HSE06 ΔSCF on r²SCAN+rVV10 geometries predicts that a surface Hf atom (bonded to 6 O, and to F of the adsorbate; 1.9 Å below the adsorbate-free surface's top heavy atom; one of 2 alike) beside intact adsorbed octafluorocyclobutane on hydroxylated monoclinic HfO2(-111), with 2.3 terminal OH and 2.3 bridging OH per nm² (coverage 0.76 per nm²) (remark: its lab check passed, but had no case like this; less sure for a transition metal in a compound) has a ΔE_B(Hf 4f7/2) relative to the substrate line of 0.22 eV.